Computed values

amorphous InGaZnO4 of low density (4.75 g/cm³), O atom (bonded to 2 Ga and 1 Zn; 2.08 Å from the defect) at an O vacancy holding two H (charge +2; as one H on metal and a hydroxyl; the missing O was bonded to 2 In, 1 Ga and 1 Zn; nearest metals Ga at 1.9 Å, In at 2.2 Å, In at 2.6 Å, Zn at 2.6 Å and Zn at 3.5 Å) by HSE06 on r2SCAN geometries (remark: such values missed their lab check; a learned potential made the glass) → quadrupole coupling C_Q of ¹⁷O -4.38 MHz
amorphous In-Ga oxide (In:Ga = 1:1), O atom (bonded to 3 In and 1 Ga; 3.48 Å from the defect) at interstitial H (charge -1; as a hydroxyl; nearest metals Ga at 2.6 Å, In at 2.6 Å, In at 2.6 Å, In at 2.7 Å and In at 3.2 Å) by HSE06 on r2SCAN geometries (remark: such values missed their lab check; a learned potential made the glass; it may ionize in a larger cell; metals trap two of the electrons, and in HSE06 such forms are almost never as stable as charge +1) → quadrupole coupling C_Q of ¹⁷O 3.06 MHz